{"compound": "monoclinic MnSb2S4", "method": "r²SCAN+rVV10", "Mn-projected mean phonon frequency [1/cm]": 136, "Sb-projected mean phonon frequency [1/cm]": 107, "S-projected mean phonon frequency [1/cm]": 214}
{"compound": "BaAu", "space_group": "Pnma", "method": "r2SCAN meta-GGA", "Ba-projected mean phonon frequency [1/cm]": 74, "Au-projected mean phonon frequency [1/cm]": 52}
{"compound": "GdP", "space_group": "Fm-3m", "method": "r2SCAN meta-GGA", "Gd-projected mean phonon frequency [1/cm]": 111, "P-projected mean phonon frequency [1/cm]": 250}
{"compound": "CdUO4", "space_group": "Cmmm", "method": "r2SCAN meta-GGA", "Cd-projected mean phonon frequency [1/cm]": 129, "U-projected mean phonon frequency [1/cm]": 159, "O-projected mean phonon frequency [1/cm]": 375}
{"compound": "KNaAl2O9As2", "space_group": "Pnma", "method": "r2SCAN meta-GGA", "K-projected mean phonon frequency [1/cm]": 117, "Na-projected mean phonon frequency [1/cm]": 144, "Al-projected mean phonon frequency [1/cm]": 420, "As-projected mean phonon frequency [1/cm]": 337, "O-projected mean phonon frequency [1/cm]": 487}
{"compound": "Fe-langasite NbFe3Ba3Si2O14", "method": "r²SCAN+U", "Ba-projected mean phonon frequency [1/cm]": 101, "Fe-projected mean phonon frequency [1/cm]": 267, "Nb-projected mean phonon frequency [1/cm]": 228, "Si-projected mean phonon frequency [1/cm]": 576, "O-projected mean phonon frequency [1/cm]": 437}
{"compound": "perovskite gadolinium indate", "method": "r2SCAN meta-GGA", "Gd-projected mean phonon frequency [1/cm]": 126, "In-projected mean phonon frequency [1/cm]": 183, "O-projected mean phonon frequency [1/cm]": 391}
{"compound": "Ba3Sb2O", "space_group": "Pbam", "method": "r²SCAN+rVV10", "Ba-projected mean phonon frequency [1/cm]": 86, "Sb-projected mean phonon frequency [1/cm]": 92, "O-projected mean phonon frequency [1/cm]": 264}
{"compound": "SnFe3Li2O8", "space_group": "Cc", "method": "r²SCAN+U", "Li-projected mean phonon frequency [1/cm]": 428, "Fe-projected mean phonon frequency [1/cm]": 255, "Sn-projected mean phonon frequency [1/cm]": 198, "O-projected mean phonon frequency [1/cm]": 429}
{"compound": "ThLiKSe3", "space_group": "Cmcm", "method": "r²SCAN+rVV10", "K-projected mean phonon frequency [1/cm]": 96, "Li-projected mean phonon frequency [1/cm]": 358, "Th-projected mean phonon frequency [1/cm]": 99, "Se-projected mean phonon frequency [1/cm]": 127}
{"compound": "HgCu2SiTe2Se2", "space_group": "C2", "method": "r²SCAN+rVV10", "Cu-projected mean phonon frequency [1/cm]": 122, "Hg-projected mean phonon frequency [1/cm]": 60, "Si-projected mean phonon frequency [1/cm]": 326, "Te-projected mean phonon frequency [1/cm]": 120, "Se-projected mean phonon frequency [1/cm]": 155}
{"compound": "Er2Na2B2TeO10", "space_group": "P21/c", "method": "r2SCAN meta-GGA", "Na-projected mean phonon frequency [1/cm]": 168, "Er-projected mean phonon frequency [1/cm]": 144, "B-projected mean phonon frequency [1/cm]": 902, "Te-projected mean phonon frequency [1/cm]": 263, "O-projected mean phonon frequency [1/cm]": 483}
{"compound": "TaMn2", "space_group": "P63/mmc", "method": "r2SCAN meta-GGA", "Ta-projected mean phonon frequency [1/cm]": 123, "Mn-projected mean phonon frequency [1/cm]": 224}
{"compound": "tantalum diboride", "space_group": "I41/amd", "method": "r2SCAN meta-GGA", "Ta-projected mean phonon frequency [1/cm]": 149, "B-projected mean phonon frequency [1/cm]": 607}
{"compound": "FeNiSe4", "space_group": "P21/c", "method": "r2SCAN meta-GGA", "Ni-projected mean phonon frequency [1/cm]": 169, "Fe-projected mean phonon frequency [1/cm]": 241, "Se-projected mean phonon frequency [1/cm]": 179}
{"compound": "Al2PdLi", "space_group": "Fm-3m", "method": "r2SCAN meta-GGA", "Li-projected mean phonon frequency [1/cm]": 406, "Pd-projected mean phonon frequency [1/cm]": 125, "Al-projected mean phonon frequency [1/cm]": 254}
{"compound": "AgCd2AlO4", "space_group": "I-42m", "method": "r2SCAN meta-GGA", "⟨ωph⟩ [1/cm]": 310, "Debye temperature θD from the average phonon frequency [K]": 595, "largest gap in the phonon spectrum [1/cm]": 171, "ZPVE [meV per atom]": 57.7, "cV(298 K) [J/(g K)]": 0.375}
{"compound": "CuYBaS3", "space_group": "Cmcm", "method": "r2SCAN meta-GGA", "Ba-projected mean phonon frequency [1/cm]": 83, "Y-projected mean phonon frequency [1/cm]": 150, "Cu-projected mean phonon frequency [1/cm]": 115, "S-projected mean phonon frequency [1/cm]": 231}
{"compound": "lutetium metaphosphate", "space_group": "Cc", "method": "r2SCAN meta-GGA", "Lu-projected mean phonon frequency [1/cm]": 131, "P-projected mean phonon frequency [1/cm]": 650, "O-projected mean phonon frequency [1/cm]": 525}
{"compound": "LaAsTe", "space_group": "Pnma", "method": "r²SCAN+rVV10", "La-projected mean phonon frequency [1/cm]": 114, "As-projected mean phonon frequency [1/cm]": 138, "Te-projected mean phonon frequency [1/cm]": 103}
{"compound": "BaBPO5", "space_group": "P3121", "method": "r2SCAN meta-GGA", "Ba-projected mean phonon frequency [1/cm]": 102, "B-projected mean phonon frequency [1/cm]": 823, "P-projected mean phonon frequency [1/cm]": 646, "O-projected mean phonon frequency [1/cm]": 531}
{"compound": "CuBaS3", "space_group": "P21", "method": "r²SCAN+rVV10", "Ba-projected mean phonon frequency [1/cm]": 82, "Cu-projected mean phonon frequency [1/cm]": 145, "S-projected mean phonon frequency [1/cm]": 225}
{"compound": "Pb3P4O13", "space_group": "P-1", "method": "r2SCAN meta-GGA", "Pb-projected mean phonon frequency [1/cm]": 70, "P-projected mean phonon frequency [1/cm]": 626, "O-projected mean phonon frequency [1/cm]": 494}
{"compound": "LiInSiO4", "space_group": "Pnma", "method": "r2SCAN meta-GGA", "Li-projected mean phonon frequency [1/cm]": 311, "In-projected mean phonon frequency [1/cm]": 176, "Si-projected mean phonon frequency [1/cm]": 584, "O-projected mean phonon frequency [1/cm]": 487}
{"compound": "La3Si6N11", "space_group": "P4bm", "method": "r2SCAN meta-GGA", "La-projected mean phonon frequency [1/cm]": 137, "Si-projected mean phonon frequency [1/cm]": 531, "N-projected mean phonon frequency [1/cm]": 594}
{"compound": "Fe2Cs3Br9", "space_group": "P63/mmc", "method": "r²SCAN+U+rVV10", "Cs-projected mean phonon frequency [1/cm]": 53, "Fe-projected mean phonon frequency [1/cm]": 176, "Br-projected mean phonon frequency [1/cm]": 99}
{"compound": "actinium chloride", "space_group": "P63/m", "method": "r²SCAN+rVV10", "Ac-projected mean phonon frequency [1/cm]": 86, "Cl-projected mean phonon frequency [1/cm]": 169}
{"compound": "BiInS2", "space_group": "R3m", "method": "r²SCAN+rVV10", "Bi-projected mean phonon frequency [1/cm]": 73, "In-projected mean phonon frequency [1/cm]": 59, "S-projected mean phonon frequency [1/cm]": 179}
{"compound": "Sr4BiAsO", "space_group": "I4mm", "method": "r²SCAN+rVV10", "Sr-projected mean phonon frequency [1/cm]": 112, "Bi-projected mean phonon frequency [1/cm]": 70, "As-projected mean phonon frequency [1/cm]": 115, "O-projected mean phonon frequency [1/cm]": 326}
{"compound": "rhombohedral Ni3Se2", "space_group": "R32", "method": "r2SCAN meta-GGA", "Ni-projected mean phonon frequency [1/cm]": 190, "Se-projected mean phonon frequency [1/cm]": 181}
{"compound": "In3Te4", "space_group": "R-3m", "method": "r²SCAN+rVV10", "In-projected mean phonon frequency [1/cm]": 93, "Te-projected mean phonon frequency [1/cm]": 92}
{"compound": "double perovskite IrLa2NaO6", "method": "r2SCAN meta-GGA", "Na-projected mean phonon frequency [1/cm]": 260, "La-projected mean phonon frequency [1/cm]": 122, "Ir-projected mean phonon frequency [1/cm]": 191, "O-projected mean phonon frequency [1/cm]": 396}